Calculated properties

At the HISS level, an O vacancy with added 2 F near the interface of amorphous Al2O3 on SnO(001) (2.7 Å deep in SnO, measured from interface 1) (remark: one site in one model; includes a wider rearrangement of the stack; a lower state of another sort isn't counted; its depth differs with its charge; not checked against measurements) shows a binding energy relative to 2 free F atoms (positive if bound), Fermi level at the VBM of SnO of 7.79 eV, a binding energy relative to 2 free F atoms (positive if bound), Fermi level at mid-gap of SnO of 8.19 eV and a binding energy relative to 2 atomic F (positive if bound), E_F = E_VBM + E_g of SnO of 8.59 eV.
According to optB88-vdW on rev-vdW-DF2 geometries, an ordered monolayer of the carboxylic acid C12H25NO2 (R-COOH → RCOO* + ½ H2, R = 11-aminoundecyl) on Au(111) (clean surface) (packing density 5.49 molecules/nm², 2 per supercell) (remark: not checked against measurements; without the herringbone reconstruction) has an energy of reaction per attached molecule starting from the unfunctionalised substrate and the gas (negative if downhill) of -1.30 eV.
At the r2SCAN level, an In atom (bonded to 6 O; 3.82 Å from the defect) at an O vacancy holding one H (charge -1; as H on metal; the missing O was bonded to 1 In and 2 Ga; nearest metals Ga at 1.7 Å, In at 1.9 Å, Ga at 2.1 Å, Ga at 3.1 Å and Ga at 3.6 Å) in amorphous In-Ga oxide (In:Ga = 1:5) (remark: not checked against measurements; a learned potential made the glass; metals trap two of the electrons, and in HSE06 such forms are almost never as stable as charge +1; without the cell's charged background, about 0.2 eV higher per unit of positive charge; with the core hole its sign may differ) shows an initial-state ΔBE(In 1s) vs. the In mean in the defect-free film of -0.21 eV and an initial-state In 1s core-level shift (CLS) from the same atom's binding energy in the pristine structure of -0.47 eV.
According to PBEsol ΔSCF on HSE06 geometries, a Hf atom (bonded to 5 O at 1.97 to 2.09 Å; 3.8 Å from the defect's centre; 1.5 Å into the orthorhombic Hf0.5Zr0.5O2 from the interface) at an O vacancy with added N (charge +5; 1.0 Å into the amorphous SiO2 from the interface) in a stack of o-Hf₀.₅Zr₀.₅O₂(100) on a-SiO₂ (remark: atoms' shifts narrowly missed their lab check; one small model of the interface; the alloy is an ordered stand-in; includes a wider rearrangement of the stack; atoms move off their sites; the passivant doesn't stay bonded at the defect; the frozen core made Hf's shifts 21% too large in test molecules) has a Hf 4f chemical shift relative to the same atom in the absence of the defect of 0.99 eV, an initial-state contribution to the Hf 4f core-level shift relative to the same atom without the defect of 1.03 eV and a final-state component of the Hf 4f CLS vs. the same atom in the defect-free cell of -0.04 eV.
At the harmonic transition-state theory on optB88-vdW//rev-vdW-DF2 level, the reaction Me-amd* → CH3NC(CH3)NCH2* + H* on Ru(10-15) precovered with 23.6 B per nm² (1.35 nm² cell, Me-amd: N,N'-dimethylacetamidinate) (remark: the same calculation in rev-vdW-DF2 missed its lab check on clean surfaces' barriers; the surface itself rearranges; the barrier may be far too high, as the path may not begin at the reactant's lowest pose; the search may have missed a lower arrangement of the layer; the barrier may be too low, as DFT didn't follow the whole path) shows a log10 of the reverse reaction rate per site in s⁻¹ at unit coverages and 300 °C of -5.7.
According to r2SCAN+rVV10, a supported In_5 cluster on NH₂- and NH-covered β-Si₃N₄(10-10) (4.5 and 4.5 per nm², respectively) (lowest-energy geometry found, no chemical reaction with the support) (remark: this method missed its lab check; may include a change of the surface itself) has an energy cost of splitting off one atom as an isolated adatom of 0.82 eV.
According to rev-vdW-DF2, an ordered monolayer of the thiol C4H10S (R-SH → RS* + H*, R = butyl, H* on a surface anion) on clean AlN(10-10) surface (remark: this kind of calculation missed its lab check) has a SAM packing density with the lowest energy per adsorbate (2.59 vs 3.24 vs 4.32) of 3.24 molecules/nm².
According to r2SCAN, substitutional F on the O site neighboring substitutional Lu on the Hf site in monoclinic HfO₂ (P2₁/c) (O site in a shell of 3 Hf, mean radius 2.08 Å, charge states 0 and -1 with net moments of 0 μB and 1 μB respectively) (remark: depends on the cell's size; one charge would lose its carrier to a band; this method missed its lab check) has an ε(0/-) − E_v of 4.79 eV and an E_c − ε(0/-) of -0.21 eV.
According to PBEsol (partly with r2SCAN force constants) + T-matrix and Boltzmann transport, As on N's site in wurtzite InN (P63mc) (neutral, 1e20 defects/cm³) (remark: the same calculation in r2SCAN missed its lab check; the host's gap nearly or wholly closes in this functional) has an average phonon-defect scattering rate at 0.5 THz due to the mass difference only of 0.0061 ns⁻¹, an average phonon-defect scattering rate at 1 THz due to the mass difference only of 0.10 ns⁻¹, an average phonon-defect scattering rate at 1.5 THz due to the mass difference only of 0.60 ns⁻¹, an average phonon-defect scattering rate at 2 THz due to the mass difference only of 2.6 ns⁻¹, an average phonon-defect scattering rate at 3 THz due to the mass difference only of 7.8 ns⁻¹ and an average phonon-defect scattering rate at 4 THz due to the mass difference only of 4.7 ns⁻¹.
At the r2SCAN level, a Zn atom (bonded to 4 O; 3.38 Å from the defect) at an O vacancy (charge +2; the missing O was bonded to 4 Zn; nearest metals Zn at 1.9 Å, Zn at 1.9 Å, Zn at 2.1 Å, Zn at 2.3 Å and Zn at 3.4 Å) in amorphous ternary oxide containing indium and zinc in a mole ratio of 1 to 5 (remark: not checked against measurements; a learned potential made the glass; includes a lasting rearrangement of the glass; without the cell's charged background, about 0.2 eV higher per unit of positive charge; with the core hole its sign may differ) shows an initial-state ΔBE(Zn 1s) vs. the Zn mean in the defect-free film of 0.07 eV and an initial-state Zn 1s core-level shift (CLS) from the same atom's binding energy in the pristine structure of 0.05 eV.
According to DD-RSH-CAM, substitutional Ce on the Zr site in baddeleyite (ZrO₂) (remark: this charge state isn't settled) has a minimum Ce–O interatomic distance in charge state +2 of 2.13 Å and a magnitude of the Ce displacement from its lattice site for defect charge +2 of 0.22 Å.
According to r2SCAN+rVV10, a Ga dangling bond (backed by two As and one O) near the interface of Al2O3 on cation-terminated In0.5Ga0.5As(001) (0.5 Å into the In0.5Ga0.5As from interface 1, the upper cation-terminated (001) face of In0.5Ga0.5As against Al2O3, total charge 0, reaction: Ga-H + HF → Ga-F + H2) (remark: one path at one site in one model; not checked against measurements) has an E_a,fwd of 0.38 eV, a reverse barrier of 0.97 eV and a reaction energy of -0.59 eV.
At the r2SCAN+rVV10 level, a single S adatom on bare TiC(100) shows a nearest C neighbor distance in the transition-state geometry of the most favorable hop of 1.86 Å, a height above the topmost atom of the clean surface at the saddle point of the lowest-barrier hop of 1.47 Å, a QTAIM (Bader) charge at the saddle point of the lowest-barrier hop of -0.25 e and an adatom local spin magnetic moment, magnitude, by Hirshfeld analysis at the saddle of the minimum-barrier hop of 0.00 μ_B.
At the HSE06 on r2SCAN geometries level, the nearest metal to an H on metal at an O vacancy holding one H (charge -1; with two electrons trapped on metals) in amorphous In-Ga-Zn-O (In:Ga:Zn = 1:4:1) (remark: such values missed their lab check; a learned potential made the glass; some sites may ionize in a larger cell; some sites include a lasting rearrangement of the glass; most sites are probably less stable than at charge +1) shows an average magnitude of C_Q(⁶⁷Zn) over 6 such Zn sites of 21.8 MHz, an unsigned ⁶⁷Zn QCC (C_Q), min. over 6 Zn sites of 9.0 MHz, a largest absolute ⁶⁷Zn quadrupole coupling constant C_Q among 6 sites occupied by Zn of 36.7 MHz, a standard deviation (1σ) of the magnitude of the ⁶⁷Zn quadrupolar coupling constant C_Q over 6 Zn sites of 11.3 MHz, a size of the quadrupole coupling C_Q of ⁶⁷Zn, mean over the 3 sites where it's bonded to 3 O and 1 H of 20.8 MHz and a size of the quadrupole coupling C_Q of ⁶⁷Zn, mean over the 3 sites where it's bonded to 4 O and 1 H of 22.7 MHz.
At the HSE06 on r2SCAN geometries level, cleavage along the (0001) plane of Si (P6₃/mmc) (lonsdaleite-type (2H) structure, cleaved between planes 2.37 Å apart) (remark: not checked against measurements; may depend on the slab's thickness) shows a relaxed work of separation W_sep in the 1×1 surface cell (both surfaces combined) of 3.28 J/m2.
According to PBEsol on HSE06 geometries, Ir on Zn's site in wurtzite ZnO (P63mc) (charge +1, spin 1, about Cs symmetry, nucleus: O with 3 Zn at 1.96 to 2.04 Å and 1 Ir at 2.01 Å, 2.01 Å from the atom with the most spin, mean of 2 alike) has a Fermi contact hyperfine coupling a_iso of ¹⁷O of -15.3 MHz, an axial component of the ¹⁷O hyperfine tensor, (A∥ − A_iso)/2 of 5.86 MHz and a spin density integrated over the atom's Voronoi cell of 0.157 electrons.
According to LAK on r2SCAN geometries, a Ga atom (bonded to 5 O; 2.80 Å from the defect) at an O vacancy holding two H (charge +2; as one H on metal and a hydroxyl; the missing O was bonded to 2 Ga and 1 Zn; nearest metals Ga at 1.8 Å, Ga at 2.1 Å, Zn at 2.5 Å, Ga at 2.9 Å and Ga at 3.1 Å) in amorphous ternary oxide containing gallium and zinc in a mole ratio of 5 to 1 (remark: such values missed their lab check; a learned potential made the glass) has a gallium-71 quadrupolar coupling C_Q of 22.6 MHz.
At the rev-vdW-DF2 level, subsurface interstitial F under the W(110) surface (the most weakly bound atom of an adsorbed layer of 10.5 F atoms/nm² (6 per cell), with the others left on the surface, most stable site 2.15 to 4.3 Å deep) (remark: this method missed its lab check on pure metals) shows a ΔE relative to on-surface F of 6.12 eV.
According to rev-vdW-DF2, the reaction SiHCl3* → SiCl3* + H* on Si-terminated C54-TiSi2(111) precovered with 10.3 Cl per nm² (1.36 nm² cell) (remark: the layer has a lower arrangement that the search missed; the barrier may be too high, as the path starts above the reactants' lowest state; the surface itself rearranges; counts from the reactant's rearranged layer; the top may be too high, as its layer is in a higher form than the reactant's; may include a further rebuilding of the surface; a lower path, on which other bonds change too, may exist) has a d_TS(Si-H), breaking bond of 2.26 Å, an absolute value of the transition-state imaginary frequency, frozen slab of 844 cm⁻¹, a net Bader charge of the adsorbate at the transition state of -0.61 e and a ΔE_ZPE‡ for the forward reaction of -0.10 eV.
At the HSE06 + one-dimensional multiphonon theory level, substitutional Ga on the Al site neighboring an O vacancy in corundum (Al₂O₃) (net magnetization 1 μB (q = -1), 0 μB (q = -2)) (remark: depends on where the coupling is taken; such values missed their lab check badly, and real capture can be far faster) shows a direct non-radiative multiphonon capture cross-section for electrons at room temperature, defect initially in charge state -1 of 1.1e-17 cm², a direct non-radiative multiphonon capture cross-section for electrons at 150 K, defect initially in charge state -1 of 1.6e-18 cm², a direct non-radiative multiphonon capture cross-section for electrons at 450 K, defect initially in charge state -1 of 3e-17 cm², a direct multiphonon electron capture coefficient at room temperature for the defect in charge state -1 of 2.2e-10 cm³/s and an E_a of the electron capture cross section around 300 K, defect initially in charge state -1 of 0.07 eV.
According to rev-vdW-DF2, the reaction C2H4* → 2 CH2* on Al/Cu-terminated η2-CuAl(001) (axes b < c < a) (remark: not checked against measurements) has a reaction energy at infinite separation of the adsorbed species of 0.38 eV.
According to r2SCAN, an O atom (bonded to 2 Ga and 2 Zn at 1.89 to 2.18 Å) in amorphous In-Ga-Zn oxide (In:Ga:Zn = 1:3:6) (defect-free, quenched sample 6) (remark: such values missed their lab check; a learned potential made the glass) has a C_Q (e²qQ/h) of ¹⁷O of -1.68 MHz and an asymmetry parameter of the nuclear quadrupole interaction of 0.47.
According to harmonic transition-state theory on RPBE//rev-vdW-DF2, cyclo[CH₂CH₂CH₂CH₂CH]* → cyclo[CH₂CH₂CH₂CHCH]* + H* on the Al-terminated D0_23-ZrAl₃(110) surface has a log10 of the forward rate coefficient in s⁻¹ at 200 °C of 2.6, a log10 of the forward rate coefficient in s⁻¹ at 300 °C of 4.4, a log10 of the forward rate coefficient in s⁻¹ at 400 °C of 5.7 and a log10 of the reverse reaction rate per site in s⁻¹ at unit coverages and 300 °C of 4.7.
At the r2SCAN on r2SCAN+rVV10 geometries level, the reaction Si-O + HCl → Si-Cl + H-O of one molecule with one Si-O bond in a-MgSiO₃ (one reaction site chosen for a low transition state: 1.55 Å bond, attacked Si 4-fold coordinated by O, leaving O linked to 1 Si and 1 Mg at 151° from the bond) (remark: the same calculation in r2SCAN+rVV10 missed its lab check on reaction energies; a learned potential made the glass; other bonds change too; the search is unsure in glasses with a metal; the molecule falls apart with no barrier; the attacked bond doesn't fully break) shows an energy change on reaction, starting from the free gas and the gas-free glass (negative when favoured) of 0.64 eV.